First-principles data

Q: What does DFT (PBEsol) give for RbTl2ClBr2 (Cm)?
A: The m_e* is 0.51 m₀.

Q: What does r2SCAN+D3(BJ) give for WVS2Te2 (P-6m2)?
A: The electronic density of states near the Fermi level (within about 0.4 eV) is 0.493 states/eV per atom, the electron spin polarization in an energy window around E_F is 14.92 % and the maximum atom-resolved spin moment is 1.257 μB.

Task: estimate the DFT (PBEsol) result for substitutional P on the O site (site 4 of 4) in Cu2InGaO4 (Imm2) (1 out of 16) (remark: doubtful: the run may have ended in a false, metastable or unconverged electronic or spin state).
Answer: total spin moment per cell 0.100 μB and maximum atom-resolved spin moment 0.019 μB

Task: estimate the DFT (PBEsol) result for Ti2Pd2AlSb (110) (I-42d) (6.4-Å-thick slab).
Answer: surface energy γ 1.8 J m⁻²

Q: What does DFT (r2SCAN) give for a neutral Ti vacancy (site 3 of 4) in Ti4WAl2C3 (R3m) (40-atom cell)?
A: The electronic density of states near the Fermi level (within about 0.4 eV) is 0.453 states/eV per atom.

Q: What does DFT (r2SCAN) give for YNiGeSi (001) (Cmcm) (8.0-Å-thick slab)?
A: The mean NN distance is 2.483 Å, the geometric slab thickness excluding atomic radii is 6.350 Å and the minimum distance between any two atoms is 2.248 Å.

Q: What does DFT (PBEsol) give for KScSeTe (11-20) (R3m) (6.1-Å-thick slab)?
A: The ionization potential is 4.3 eV.

Q: What does DFT (LDA) give for Mg3Zn2SSe4 (C2)?
A: The mean atomic volume is 24 Å3/atom.

Task: estimate the DFT (LDA) result for a neutral Ca vacancy in KCaCl3 (Cmcm) (30-atom cell, from the pure elements) (remark: doubtful: it includes the strain energy of another functional's geometry).
Answer: ΔE_f 9.5 eV

Task: estimate the SG4 result for a thin (101)-oriented layer of Hf2Ni2Ga (around 12 Å in thickness, indices relative to the ordered structure's axes, outermost Ni exchanged for Pt).
Answer: electronic density of states near the Fermi level (within about 0.2 eV) 0.682 states/eV per atom

Q: What does PET-OMAD-S (machine-learned potential) give for CaMgAu5 (I-4m2)?
A: The enthalpy of formation is -0.5 eV per atom.

Q: What does r2SCAN+SOC give for substitutional Sn on the Ti site in titanium monosulfide (TiS) (P63/mmc) (1 out of 18)?
A: The electronic density of states near the Fermi level (within about 0.4 eV) is 0.663 states/eV per atom.

Task: estimate the DFT (PBEsol) result for the (001) surface of CaRhP (P213) (6.1 Å film).
Answer: electronic density of states near the Fermi level (within about 0.2 eV) 0.606 states/eV per atom

Task: estimate the r2SCAN+rVV10 result for YMn2PN (Cmcm).
Answer: electronic density of states near the Fermi level (within about 0.2 eV) 0.413 states/eV per atom, electron spin polarization in an energy window around E_F 14.78 % and maximum atom-resolved spin moment 2.403 μB

Q: What does DD-r2SCANH give for RbYTl2Cl6 (R3)?
A: The calculated largest energy gap near the Fermi level is 6.811 eV and the calculated gap between the highest occupied and lowest unoccupied levels is 6.811 eV.

Task: estimate the MACE-MPA-0 (machine-learned potential) result for substitutional P on the O site (next to 1 Zn) in Sr2ZnO3 (Immm) (1 out of 15).
Answer: ΔE_sub 5.3 eV

Task: estimate the DFT (r2SCAN) result for substitutional Cd on the vanadium site in vanadium dioxide(R) (1 out of 8) (remark: doubtful).
Answer: ΔE_sub 4.4 eV

Task: estimate the DFT (r2SCAN) result for Nb4NiAs (P4/mcc).
Answer: electronic density of states near the Fermi level (within about 0.4 eV) 0.804 states/eV per atom

Q: What does r2SCAN+SOC give for CaHfIrGa (F-43m)?
A: The calculated electronic band gap is 1.1 eV.

Task: estimate the hybrid DFT (HSE06) result for HfPtNiZn (I-4m2).
Answer: calculated electronic band gap 0.0 eV

Q: What does DFT (r2SCAN) give for the (101) surface of MnGaSi (I4/mmm) (8.7 Å film) (remark: doubtful)?
A: The net magnetic moment μ is 0.3 μ_B/atom.

Q: What does WC give for Ba2SrAu6 (10-10) (P6/mmm) (14.3-Å-thick slab)?
A: The electronic density of states near the Fermi level (within about 0.2 eV) is 0.265 states/eV per atom.

Task: estimate the DFT (PBEsol) result for Sc4CS3 (100) (I4/mmm) (7.6-Å-thick slab).
Answer: E_vac − E_F 3.0 eV

Task: estimate the DFT (LDA) result for InSb2Se (010) (P-1) (20.9-Å-thick slab).
Answer: E_vac − E_CBM 4.3 eV